First-principles data

Crystal; Case; Theory; Remark; Result
amorphous Al2O3 surface bearing 7.2 OH groups per nm²; "reaction Ru(tmm)(CO)3 → Ru(tmm)(CO)2* + CO (Ru(tmm)(CO)3 = tricarbonyl(trimethylenemethane)ruthenium) at a full inhibitor layer of acetic acid (bound by AcOH + OH* → C2H3O2* + H2O; 5.4 per nm²), surface cell area 1.11 nm², p = 10 Pa"; transition-state theory on HSE06-D3(BJ)//r²SCAN+rVV10; "not checked against measurements; a higher saddle may lie on the way; a surface atom is drawn up, over an unknown barrier; an unconfirmed saddle; one patch of a glass that a learned potential made; the reference layer relaxed to a lower form; the slab has a lower form; with estimated vibrations"; common logarithm of the forward reaction rate coefficient (per second, from the adsorbed state) at 250 °C -17.6
amorphous Si3N4 with 4.3 NH2 and 4.3 NH per nm²; reaction N-H* + Ru(cymene)(chd) → N-Ru(chd)(cymene·H)* (Ru(cymene)(chd) = (1,3-cyclohexadiene)(p-cymene)ruthenium), 1.16 nm² cell, gas at 10 Pa; transition-state theory on optB88-vdW//r²SCAN+rVV10; "r2SCAN+rVV10 missed its lab check on sticking probabilities; a lower path may exist; crowded by its periodic images; its edge-sharing tetrahedra may be unusually reactive; one patch of a glass that a learned potential made; the saddle may be that of another motion; the slab has a lower form; with estimated vibrations"; common logarithm of the forward reaction rate coefficient (per second, from the adsorbed state) at 250 °C -1.2
amorphous SiO2 surface bearing 4.1 OH groups per nm²; "reaction O-[C3H9Si]* + RuCp2 → O-Ru(C5H5)* + [C3H9Si]C5H5 (RuCp2 = bis(cyclopentadienyl)ruthenium) at a full inhibitor layer of (dimethylamino)trimethylsilane (bound by SiMe3(NMe2) + H* → SiC3H9* + C2H7N; 2.8 per nm²), surface cell area 1.45 nm², p = 10 Pa"; transition-state theory on ωB97M-V//r²SCAN+rVV10; "not checked against measurements; a higher saddle may lie on the way; one patch of a glass that a learned potential made; the slab has a lower form; with estimated vibrations"; common logarithm of the forward reaction rate coefficient (per second, from the adsorbed state) at 250 °C -28.8
bare TiN(100); reaction acetone → C3H6O* (in which its C bonds to the surface's N), 1.16 nm² cell, gas at 10 Pa; transition-state theory on optB88-vdW//r²SCAN+rVV10; "r2SCAN+rVV10 missed its lab check on sticking probabilities; with estimated vibrations"; common logarithm of the forward reaction rate coefficient (per second, from the adsorbed state) at 250 °C 8.2
amorphous MoO3 with 4.1 OH per nm² (a model of molybdenum's native oxide); "reaction Hf(NMe2)4 → Hf(NMe2)3* + NMe2* (Hf(NMe2)4 = tetrakis(dimethylamido)hafnium) at a full inhibitor layer of (dimethylamino)trimethylsilane (bound by SiMe3(NMe2) + H* → SiC3H9* + C2H7N; 2.7 per nm²), less one molecule per cell,, 1.46 nm² cell, gas at 10 Pa"; transition-state theory on rev-vdW-DF2//r²SCAN+rVV10; "not checked against measurements; from a constrained structure, not a true saddle; one patch of a glass that a learned potential made; with estimated vibrations"; common logarithm of the forward reaction rate coefficient (per second, from the adsorbed state) at 250 °C -0.5
amorphous TiO2 surface bearing 4.1 OH groups per nm²; reaction HfCp2Cl2 → Hf(C5H5)2Cl* + Cl* (HfCp2Cl2 = dichlorobis(cyclopentadienyl)hafnium), surface cell area 1.46 nm², p = 10 Pa; transition-state theory on rev-vdW-DF2//r²SCAN+rVV10; "this method missed its lab check on sticking probabilities; one patch of a glass that a learned potential made"; common logarithm of the forward reaction rate coefficient (per second, from the adsorbed state) at 250 °C 11.4
clean tungsten (110) surface; "reaction [C2H3O2]* + HfCp(OMe)3 → OMe* + [C2H3O2]Hf(C5H5)(OMe)2* (HfCp(OMe)3 = (cyclopentadienyl)trimethoxohafnium) at a full inhibitor layer of acetic acid (bound by AcOH → C2H3O2* + ½ H2; 7.4 per nm²), less one molecule per cell,, surface cell area 1.48 nm², p = 10 Pa"; transition-state theory on optB88-vdW//r²SCAN+rVV10; "not checked against measurements; from a constrained structure, not a true saddle; with estimated vibrations"; common logarithm of the forward reaction rate coefficient (per second, from the adsorbed state) at 250 °C -38.0
clean copper (111) surface; "reaction Ru(EtCp)2 → Ru(EtCp)* + EtCp* (Ru(EtCp)2 = bis(ethylcyclopentadienyl)ruthenium) at a full inhibitor layer of pyridine (bound by pyridine → C5H4N* + ½ H2; 4.7 per nm²), surface cell area 1.48 nm², p = 10 Pa"; transition-state theory on rev-vdW-DF2//r²SCAN+rVV10; "not checked against measurements; a surface atom is drawn up, over an unknown barrier; from a constrained structure, not a true saddle; with estimated vibrations"; common logarithm of the forward reaction rate coefficient (per second, from the adsorbed state) at 250 °C -24.4
clean ruthenium (0001) surface; "reaction [C6H15O3Si]* + Hf(NMe2)4 → NMe2* + [C6H15O3Si]Hf(NMe2)3* (Hf(NMe2)4 = tetrakis(dimethylamido)hafnium) at a full inhibitor layer of trimethoxy(propyl)silane (bound by Si(nPr)(OMe)3 → SiC6H15O3* + ½ H2; 1.9 per nm²), surface cell area 1.57 nm², p = 10 Pa"; transition-state theory on rev-vdW-DF2//r²SCAN+rVV10; "not checked against measurements; an unconfirmed saddle; with estimated vibrations"; common logarithm of the forward reaction rate coefficient (per second, from the adsorbed state) at 250 °C -9.9
amorphous Ta2O5 with 4.7 OH per nm², carrying the product of O-H* + Ru(tmm)(CO)3 → O-Ru(CO)3(tmm·H)*; reaction Ru(CO)3(tmm·H)* + H2 → Ru(CO)2(tmm·H)(H2)* + CO, 1.27 nm² cell, gas at 10 Pa; transition-state theory on rev-vdW-DF2//r²SCAN+rVV10; "not checked against measurements; a lower path may exist; one patch of a glass that a learned potential made; the slab has a lower form; with estimated vibrations"; common logarithm of the forward reaction rate coefficient (per second, from the adsorbed state) at 250 °C -1.7
clean molybdenum (110) surface; "reaction MoO2Cl2 → MoO2Cl* + Cl* at a full inhibitor layer of acetic acid (bound by AcOH → C2H3O* + O* + ½ H2; 3.9 per nm²), less one molecule per cell,, surface cell area 1.54 nm², p = 10 Pa"; transition-state theory on optB88-vdW//r²SCAN+rVV10; "not checked against measurements; with estimated vibrations"; common logarithm of the forward reaction rate coefficient (per second, from the adsorbed state) at 400 °C 10.3
Cu2O(100) with 5.6 bridging OH per nm² (a model of copper's native oxide); "reaction [C4H12NSi]* + Ru(tmm)(CO)3 → [C4H12NSi]Ru(tmm)(CO)2* + CO (Ru(tmm)(CO)3 = tricarbonyl(trimethylenemethane)ruthenium) at a full inhibitor layer of bis(dimethylamino)dimethylsilane (bound by SiMe2(NMe2)2 + H* → SiC4H12N* + C2H7N; 1.4 per nm²), less one molecule per cell,, 1.43 nm² cell, gas at 10 Pa"; transition-state theory on optB88-vdW//r²SCAN+rVV10; "not checked against measurements; an unconfirmed saddle; with estimated vibrations"; common logarithm of the forward reaction rate coefficient (per second, from the adsorbed state) at 250 °C -7.7